Simulation summary

| Formula | Space group | System | Functional | Remark | Result |
|---|---|---|---|---|---|
| anatase TiO2 | I41/amd | Fe on Ti's site, in its lowest form at each charge | r2SCAN | the supercell may bias an open shell's anisotropy; not checked against measurements | strain derivative of the formation energy in charge state 0 under tensile biaxial strain in the (001) plane -53 meV/%; strain coefficient of the formation energy for uniaxial stress along [100], tension positive, charge state q = 0 -21 meV/% |
| cubic O₃SrTi | - | zirconium substitutional on strontium (Zr_Sr) | DD-RSH-CAM | a further charge may be stable | most positive stable charge state 2 e; lowest stable charge state q 0.00 e |
| C11b MoSi2(110) / CsCl-type IrAl(110) junction | - | stacking from bottom to top, 8:11 coincidence cell, strain ≤ 2%, close-packed rows rotated by 13° from one crystal to the next | r2SCAN | an idealized interface | net areal charge density σ_Bader of the lower MoSi₂ 0.4 e/nm²; net Bader charge per unit area of the upper IrAl -0.4 e/nm² |
| β-N₄Si₃ | - | germanium-vacancy pair (Ge_Si–v_N), N site surrounded by 3 Si atoms averaging 1.74 Å away, m_tot(q = +1) = 0 μB, m_tot(q = 0) = 1 μB, q = 0 not in its ground-state configuration | HISS | this method missed its lab check | (+1/0) thermodynamic transition level above the valence band edge 4.03 eV; (+1/0) thermodynamic transition level below the conduction band edge 2.60 eV |
| elementary step COOH* + * → CO₂* + H* on NbSi₂(101̄2) with Si termination | - | - | rev-vdW-DF2 | this method missed its lab check | activation barrier relative to the adsorbed reactant 0.78 eV |
| surface reaction Al(CH₃)Cl₂_ads → Al(CH₃)Cl_ads + Cl_ads on single-crystal Mo(111) | - | - | harmonic transition-state theory on r²SCAN+rVV10//rev-vdW-DF2 | the same calculation in rev-vdW-DF2 missed its lab check on barriers | base-10 logarithm of the forward reaction rate constant in s⁻¹ at 200 °C 9.6; base-10 logarithm of the forward reaction rate constant in s⁻¹ at 300 °C 10.0; base-10 logarithm of the forward reaction rate constant in s⁻¹ at 400 °C 10.4; log10 of the backward rate constant in site⁻¹ s⁻¹ at 300 °C and unit coverages 8.1; log₁₀ of the surface reaction probability per collision from the gas phase at 300 °C 0.0 |
| α-quartz SiO2 | P3221 | N on O's site | HSE06 | not checked against measurements | most positive stable charge state 1 e; lowest stable charge state q -1 e |
| gas-phase dissociation Hf(NMe2)2(OH)⁺ → Hf(NMe2)(OH) + NMe2⁺ | - | - | ωB97M-V//ωB97X-D3(BJ) | not checked against measurements; a ground state's spin is unsure; the ion is taken intact, though it has a lower isomer | D(0 K) 6.90 eV |
| low-density a-InGaZnO₄ (ρ = 4.75 g/cm³) | - | Ga atom (bonded to 4 O; 3.51 Å from the defect) at an O vacancy (charge 0; the missing O was bonded to 2 In and 1 Zn; nearest metals Zn at 1.6 Å, In at 1.9 Å, In at 2.5 Å, Ga at 3.0 Å and Ga at 3.5 Å) | r2SCAN | such values missed their lab check; a learned potential made the glass | gallium-71 quadrupolar coupling C_Q -22.1 MHz; asymmetry parameter η of the electric field gradient tensor 0.15 |
| reaction Ru(hfac)2* + O* → Ru(CF3C(O)CC(CF3)O)(hfac)* + OH* on Ru(0001) | - | hfac: hexafluoroacetylacetonate | rev-vdW-DF2 | - | dTS(C-H), breaking bond 1.55 Å; d(H–O) at the transition state for the incipient bond 1.15 Å; transition-state imaginary-mode wavenumber with immobile slab atoms, sign dropped 1087 cm-1; net QTAIM charge on the adsorbate in the transition state -2.72 e; zero-point energy contribution to the forward activation barrier -0.18 eV |
| the gas-phase ion-pair formation e⁻ + RhCp(PH3) → RhCp⁻ + PH3⁺ + e⁻ | - | - | ωB97M-V//ωB97X-D3(BJ) | not checked against measurements; a ground state's spin is unsure | thermochemical threshold at 0 K 10.73 eV |
| amorphous In-Ga-Zn-O (In:Ga:Zn = 1:3:6) | - | O vacancy (charge +1; the missing O was bonded to 1 In and 2 Zn; nearest metals In at 2.0 Å, Zn at 2.5 Å, Zn at 2.9 Å, Zn at 2.9 Å and Zn at 3.0 Å) | HSE06 | not checked against measurements; a learned potential made the glass; it may ionize in a larger cell | energy relative to the average of the two neighboring charge states (positive if this form is never stable) 0.05 eV |
| SiCl₂OH* → SiCl₂* + OH* on Si-terminated tetragonal MoSi₂(112) | - | - | RPBE//rev-vdW-DF2 | not checked against measurements | reaction energy at infinite separation of the adsorbed species -0.31 eV |
| gaseous SrCl2 | - | name: strontium dichloride | ωB97M-V//ωB97X-D3(BJ) | - | Sr 5s AO contribution to the excess-electron MO (optimized anion) 68 %; fraction of the relaxed anion's excess-electron orbital outside the occupied free-atom shells 27 %; r_rms (added-electron orbital, anion at its optimized geometry) 2.9 Å |
| dissociation of adsorbed Rh(cyclo[CH₂CH₂CHCHCH₂CHCHCH]) into Rh* and cyclo[CH₂CH₂CHCHCH₂CHCHCH]* on Rh(111) | - | - | optB88-vdW//rev-vdW-DF2 | this method puts whole depositions too far uphill | reaction energy at infinite separation of the adsorbed species 0.30 eV |
| clean (110) facet of W | - | reaction HfCp(NMe2)3 → C11H22HfN3* + H* (by C-H scission; HfCp(NMe2)3 = (cyclopentadienyl)tris(dimethylamido)hafnium) at a full inhibitor layer of benzaldehyde (bound by benzaldehyde → C7H5O* + ½ H2; 2.0 per nm²), less one molecule per cell,, 1.48 nm² slab cell, gas phase at 10 Pa | transition-state theory on r²SCAN+rVV10 | not checked against measurements; an unconfirmed saddle; with estimated vibrations | Arrhenius activation energy for reaction from the adsorbed state (250 °C) 0.57 eV; log₁₀ of the Arrhenius prefactor for the surface reaction starting from the adsorbed state, in s⁻¹, at 250 °C 13.1; log10 of the first-order rate constant for reaction of the adsorbed species, in s⁻¹, at 250 °C 7.6; log10 of the backward rate constant (s⁻¹) at 250 °C 1.6; log10 of the reaction probability at 250 °C 0.0 |
| third intermediate in the aqueous cleavage of the Si-N bond of Si(NH2)2F-NHSiH3 (a cluster model of silicon nitride) by HF2⁻ | - | 3 further explicit waters, etchant at 1 mol/L, associative path; at this point: adduct | ωB97M-V/SMD//B3LYP-D4 | - | WBI of the Si–N bond to the leaving group 0.44; IAO charge on the central Si atom 1.87 e; IAO charge on the leaving N -0.96 e |
| CH₃N(CH₃)CHCH₂ adsorbed on NiAl(110) exposing both Al and Ni atoms | - | - | RPBE//rev-vdW-DF2 | the same calculation in rev-vdW-DF2 missed its lab check | adsorption energy (negative values indicate binding) 0.31 eV; E_form (ref. CH₄(g), NH₃(g), H₂(g)) 5.36 eV |
| amorphous In-Ga-Zn-O (In:Ga:Zn = 5:1:6) | - | Ga atom (bonded to 4 O; 3.90 Å from the defect) at interstitial H (charge +1; as a hydroxyl; nearest metals Zn at 2.5 Å, Zn at 2.6 Å, In at 2.7 Å, In at 3.0 Å and Zn at 3.3 Å) | r2SCAN | not checked against measurements; a learned potential made the glass; without the cell's charged background, about 0.2 eV higher per unit of positive charge; with the core hole its sign may differ | Ga 1s binding energy shift in the initial-state approximation, relative to the Ga mean in the pristine film -0.24 eV; initial-state Ga 1s core-level shift (CLS) from the same atom's binding energy in the pristine structure -0.07 eV |
| monoclinic HfO₂ | P2₁/c, #14 | iridium substitutional on hafnium (Ir_Hf), charge -1, atom: O with 1 Ir at 2.02 Å and 2 Hf at 2.03 to 2.07 Å, 2.0 Å from the defect | r²SCAN ΔSCF | such values missed their lab check | O 1s binding energy shift with respect to the corresponding site in the pristine bulk 0.11 eV; O 1s core-level binding energy shift relative to the average over O sites in the perfect crystal -0.13 eV; initial-state contribution to the O 1s core-level shift relative to the same site in the perfect crystal 0.32 eV; ΔEB(O 1s) due to final-state effects (vs. the same site in the pristine host) -0.21 eV |
| wurtzite GaN | P63mc | interstitial Mo, net spin 2 μB at charge +4 and 3 μB at charge +3, in a metastable form at charge +4 | DD-r²SCAN | - | offset ΔQ of the potential energy curve minima for charge states +4 and +3 2.47 amu^½ Å; ΔR_max between charge states +4 and +3 0.15 Å |
| amorphous In-Ga-Zn-O (In:Ga:Zn = 1:2:1) | - | Ga atom (bonded to 4 O; 3.49 Å from the defect) at an O vacancy (charge +2; the missing O was bonded to 1 In, 1 Ga and 1 Zn; nearest metals Zn at 2.1 Å, Ga at 2.7 Å, In at 2.9 Å, Zn at 3.4 Å and Ga at 3.5 Å) | r2SCAN | such values missed their lab check; a learned potential made the glass; includes a lasting rearrangement of the glass | gallium-71 quadrupolar coupling C_Q 9.8 MHz; asymmetry parameter η of the electric field gradient tensor 0.65 |
| SrTiO₃ perovskite (1 Y replacing Ti, 1 H interstitial, 4-f.u. cell) | - | lowest-energy config. found, stress = 0, SG P1, pseudocubic a ≤ b ≤ c, single domain, 0 K, const. strain | LDA | the same calculation in r2SCAN+rVV10 missed its lab check; the cell is polar, so this may be a frozen ferroelectric's response; omits the quantum motion that keeps real SrTiO3 non-polar | mean zero-frequency dielectric permittivity ε(0) 64.7; static relative permittivity along the a axis 73.4; b-axis static dielectric constant 97.3; c-axis static κ 23.4 |
| the reaction SiO* → O* + Si* on Al/Ir-terminated IrAl(110) | - | - | harmonic transition-state theory on optB88-vdW//rev-vdW-DF2 | the same calculation in rev-vdW-DF2 missed its lab check on barriers; a pose that displaces a surface atom is lower; only an estimate, as no saddle converged | base-10 logarithm of the forward reaction rate constant in s⁻¹ at 200 °C 8.3; base-10 logarithm of the forward reaction rate constant in s⁻¹ at 300 °C 9.0; base-10 logarithm of the forward reaction rate constant in s⁻¹ at 400 °C 9.5 |